DFT results

Compound; System; Method; Remark; Result
a 3-atom Sn cluster on Ir(111); lowest heaped or upright form; r²SCAN+rVV10; -; "shortest Sn-Sn distance in the cluster 2.88 Å; min. distance to a surface iridium atom 2.64 Å; sum of the Bader charges of the cluster atoms 1.20 e; Hirshfeld-partitioned net spin moment on the supported cluster 0.6 μ_B; adhesion energy relative to the free cluster frozen in its supported geometry (positive = bound) 7.15 eV"
a 3-atom Sn cluster on TiN(111), with a full layer of O in the places of the next N; lowest heaped or upright form; r²SCAN+rVV10; an idealized termination; "shortest Sn-Sn distance in the cluster 2.72 Å; min. distance to a surface oxygen atom 2.18 Å; sum of the Bader charges of the cluster atoms 1.46 e; Hirshfeld-partitioned net spin moment on the supported cluster 0.0 μ_B; adhesion energy relative to the free cluster frozen in its supported geometry (positive = bound) 1.60 eV"
2-atom Sn cluster supported on H-covered Ru(0001) (one full layer of H, all in fcc hollows); lowest in energy among the flat-lying isomers; r²SCAN+rVV10; -; "shortest Sn-Sn distance in the cluster 3.05 Å; min. distance to a surface ruthenium atom 2.69 Å; sum of the Bader charges of the cluster atoms 0.89 e; Hirshfeld-partitioned net spin moment on the supported cluster 0.0 μ_B; adhesion energy relative to the free cluster frozen in its supported geometry (positive = bound) 4.98 eV"
6-atom Sn cluster on the bare GaAs(110) surface; lowest in energy among the flat-lying isomers; r²SCAN+rVV10; the flat form isn't level; "shortest Sn-Sn distance in the cluster 2.78 Å; min. distance to a surface arsenic atom 2.69 Å; sum of the Bader charges of the cluster atoms 1.04 e; Hirshfeld-partitioned net spin moment on the supported cluster 0.0 μ_B; adhesion energy relative to the free cluster frozen in its supported geometry (positive = bound) 7.72 eV"
3-atom Sn cluster on the bare ZrN(100) surface; most stable structure that is 3D or stands on the surface; r²SCAN+rVV10; -; "shortest Sn-Sn distance in the cluster 2.79 Å; min. distance to a surface nitrogen atom 2.31 Å; sum of the Bader charges of the cluster atoms -0.84 e; Hirshfeld-partitioned net spin moment on the supported cluster 0.0 μ_B; adhesion energy relative to the free cluster frozen in its supported geometry (positive = bound) 5.64 eV"
a 3-atom Sn cluster on Si(100)-(2×1), with one H on each dimer atom; lowest flat-lying form; r²SCAN+rVV10; -; "shortest Sn-Sn distance in the cluster 2.82 Å; min. distance to a surface hydrogen atom 2.94 Å; sum of the Bader charges of the cluster atoms 0.08 e; Hirshfeld-partitioned net spin moment on the supported cluster 2.0 μ_B; adhesion energy relative to the free cluster frozen in its supported geometry (positive = bound) 0.33 eV"